## aqueous cleavage of the Si-F bond of Si(OSiH3)2(OH)-F (a cluster model of fluorinated SiO2) by OH⁻, 3 additional explicit water molecules, 1 M etchant, associative mechanism
ωB97M-V/C-PCM//B3LYP-D4 results
remark: this method missed its lab check; the change with temperature is unreliable
per-bond log10 TST rate (rate in s⁻¹) for 1 M etchant at T = 80 °C: 4.9

## body-centered cubic molybdenum, zinc–vacancy pair, in the lowest-energy configuration along its migration path
r²SCAN results
remark: the same calculation in PBEsol missed its lab check
relaxation volume ΔV_rel: -7.1 Å^3

## amorphous In-Ga oxide (In:Ga = 1:5), O atom (bonded to 1 In and 2 Ga at 1.82 to 2.20 Å), defect-free, quenched sample 1
r²SCAN results
remark: such values missed their lab check; a learned potential made the glass
¹⁷O QCC (C_Q): 3.96 MHz
quadrupolar asymmetry parameter η_Q: 0.84

## short-circuited TiN(111)/ZrO2(100)/TiN(111) heterostructure with Ti-terminated TiN and with ZrO2 in the tetragonal P42/nmc phase, 8 cation planes thick, clamped to the polar phase's lattice, pseudocubic indices, fourfold axis in the plane along the polar phase's long axis, rock-salt TiN strained to fit the film, abrupt single-domain model
spin-polarized r2SCAN+rVV10 on geometries relaxed without spin results
remark: the same calculation in HSE06 missed its lab check; a band edge is near the Fermi level in r2SCAN+rVV10, so carriers may spill into the film
average electron Schottky barrier of the top and bottom interfaces: 0.27 eV
Φ_Bp (mean of top and bottom interfaces): 4.38 eV

## gas-phase dissociation SnMe2Cl2⁺ → SnMeCl2⁺ + CH3
ωB97M-V//ωB97X-D3(BJ) results
remark: not checked against measurements
dissociation energy D_0: 0.93 eV

## a-InGaZnO4 (cooling rate 3 K/ps), O atom (of those within 4 Å) whose 1s level changes most at an O vacancy holding one H (charge +1)
r2SCAN ΔSCF results
remark: not checked against measurements; a learned potential made the glass; some sites include a lasting rearrangement of the glass
site-to-site variation (1σ) in the O 1s core-level shift across 21 sites: 0.47 eV

## asymmetric 43.1° grain boundary (3 -15 5)/(13 -9 3) (Σ37) in fcc Ir
r²SCAN results
area-normalized excess volume: 0.41 Å
shortest iridium-iridium distance: 2.42 Å

## Ir3Ge7-type molybdenum antimonide, r2SCAN-optimized geometry
r2SCAN with spin–orbit coupling + Boltzmann transport with a constant mean free path results
remark: not checked against measurements
three-axis-averaged transverse orbital Δρ/ρ(0) at Bℓ = 100 T nm (ℓ the mean free path): 2.4 %
three-axis-averaged transverse orbital Δρ/ρ(0) at Bℓ = 1000 T nm (ℓ the mean free path): 59 %
orbital Δρ_∥/ρ_0 averaged over three axes at Bℓ = 100 T·nm: 1.3 %
orbital Δρ_∥/ρ_0 averaged over three axes at Bℓ = 1000 T·nm: 22 %

## cation-terminated In0.5Ga0.5As(001) capped with Al2O3, O atom (bonded to 3 Al at 1.80 to 2.04 Å and 1 In at 2.15 Å; 4.6 Å from the defect's centre; 1.4 Å into the amorphous Al2O3 from the interface) at an O vacancy (charge +2; 4.5 Å into the amorphous Al2O3 from the interface) in a stack
HSE06 ΔSCF results
remark: atoms' shifts narrowly missed their lab check; one small model of the interface; the alloy is an ordered stand-in
O 1s CLS vs. the same atom with the defect absent: 1.33 eV

## V_O defect in the interface region of Si4O5N2 on Si(001), a-Si4O5N2 side, 4.8 Å from interface 2, site with 2 Si nearest neighbors
HSE results
remark: one site in one model
M_tot (spin) for charge state 0: 0.00 μB
shortest Si-Si distance across the vacancy in charge state 0: 2.52 Å

## amorphous SiO2 with 4.1 OH per nm², RuO4 adsorbed on a full inhibitor layer of 1,3-dimethylimidazol-2-ylidene (bound by IMe + H* → C5H9N2*; 0.7 per nm²), 1.45 nm² cell
r2SCAN+rVV10 results
remark: not checked against measurements; one patch of a glass that a learned potential made; the slab has a lower form
adsorption energy for molecular (undissociated) adsorption, negative if favorable: -0.69 eV

## otherwise H-passivated Si(001)-2×1 surface, reaction SiH3* → SiH* + H2(g) (elimination from an adsorbed fragment; the group's H leaves with one of its own H atoms) at the two atoms of one dimer (Si-SiH3 and Si-H), 2.36 nm² supercell
r2SCAN+rVV10 results
zero-point energy difference between transition state and initial state: -0.09 eV
ΔE_ZPE of the reaction, with the products at infinite separation: -0.17 eV